First-principles data

When SrMg2AuGa (space group I4mm, no. 107) is calculated with DFT (r2SCAN), the volume is 23.9 Å³/atom.